Simulation summary

| formula | space group | system | theory | remark | result |
|---|---|---|---|---|---|
| Sc2Ni2In | P4/mbm | (100) surface, 3.5 Å film | LDA | doubtful | DOS within ~0.2 eV of E_F 0.833 states/eV per atom |
| Cs2K2HgSb2 | R-3m | (11-20) surface, 9.1 Å thin film | TM | doubtful: it includes the strain energy of another functional's geometry | surface energy γ 0.24 J m-2 |
| Ga5As3Sb2 | Cm | F_i^0 defect, 30-atom cell, μ_i = μ_i(pure element) | r²SCAN | doubtful | E_f -2.07 eV |
| Ca2LaCu4Si4 | Immm | Cu_Si^0 defect (3-fold site), 33-atom cell, μ_i = μ_i(pure element) | HSE06 | doubtful: it includes the strain energy of another functional's geometry | E_f 1.27 eV |
| SrCa4O5 | C2/m | - | LDA | doubtful: it includes the strain energy of another functional's geometry | heat of formation -3.43 eV/atom |
| scandium orthoaluminate perovskite | Pnma | Ni_Al defect, 1 in every 8 substituted | HSE06 | - | lattice constant a 5.221 Å; b lattice parameter 7.247 Å; lattice constant c 4.913 Å; mean dopant–neighbour distance over the 6 closest atoms 1.934 Å; relative change in mean atomic volume 0.491 % |
| Sr4AlIn3 | Pm | - | r²SCAN | - | average bond length from Al to its 3 closest atoms 2.931 Å; average bond length from In to its 3 closest atoms 3.015 Å |
| Hf2TiTe6 | R-3 | sheet, 2 layers | HSE06+D3(BJ) | - | calculated VBM–CBM gap 0.00 eV |
| SbSe2 | C2/m | - | r2SCAN+D3(BJ) | - | average volume per atom 27.3 Å^3/atom |
| honeycomb lithium iridate | - | (010) surface, 4.2 Å thin film | r2SCAN+rVV10 | - | surface energy γ 3.05 J m-2 |
| TaV2SnS8 | P2/m | Ga_V defect (site 2 of 2), 1 in every 4 substituted | LDA | - | DOS within ~0.4 eV of E_F 0.466 states/eV per atom; electron spin polarization in an energy window around E_F 48.95 %; net μ_spin per cell 3.237 Bohr magnetons; maximum spin magnetic moment on a single atom 1.298 Bohr magnetons |
| Na10CuAgAs4 | P2/m | - | r²SCAN | - | heat of formation -0.49 eV/atom |
| K2MgC2O6 | R-3m | H_i^0 defect, periodic cell with 33 atoms | sX-LDA | - | calculated energy of the lowest unoccupied state relative to the highest occupied state 3.021 eV; net μ_spin per cell 1 Bohr magnetons; maximum spin magnetic moment on a single atom 0.400 Bohr magnetons |
| TaW2MoS8 | Cm | P_S defect (site 1 of 8), 1 in every 32 substituted | r²SCAN | - | DOS within ~0.4 eV of E_F 0.303 states/eV per atom |
| Ca2PtPd | Fm-3m | Li_Pd defect, 1 in every 8 substituted | GGA-PBEsol | - | DOS within ~0.4 eV of E_F 0.292 states/eV per atom |
| CuSnBiSe3 | P21/m | - | GGA-PBEsol | - | hole eff. mass (directional harmonic avg.) 0.369 m₀; Hill shear modulus 15.48 GPa; E_VRH 41.12 GPa; ν_VRH 0.328; aggregate compressional wave velocity V_P 2.935 km/s |
| manganese(II) pyroarsenate | C2/m | (110) surface, 10.4 Å thin film | HSE06 | not the ground state | E_vac − E_CBM 3.73 eV |
| In4NAs3 | P-4m2 | C_N defect, 1 in every 4 substituted | SOGGA | doubtful: it includes the strain energy of another functional's geometry | substitutional energy 2.26 eV |
| Sc6MnAs2 | P-62m | - | HSE06 | - | DOS within ~0.4 eV of E_F 0.535 states/eV per atom |
| In8P5As3 | P3m1 | V_In^0 defect (site 3 of 8), periodic cell with 48 atoms | r²SCAN | doubtful: the moment doesn't fit the electron count, so bands are partly filled on this k-mesh | calculated energy of the lowest unoccupied state relative to the highest occupied state 0.000 eV |
| Nb3C2 | P4/mbm | - | LAK | - | heat of formation -0.23 eV/atom |
| TaNbZn6 | P4/mmm | - | r²SCAN | - | DOS within ~0.4 eV of E_F 0.327 states/eV per atom |
| Pb3Se2Te | P-3m1 | V_Pb^0 defect (next to 6 Se), periodic cell with 24 atoms | HSE06 | - | calculated widest band gap in the vicinity of the Fermi level 0.900 eV; calculated energy of the lowest unoccupied state relative to the highest occupied state 0.000 eV |
| LaIr4B4 | P42/n | (001) surface, 7.9 Å thin film | r²SCAN | - | calculated VBM–CBM gap 0.00 eV |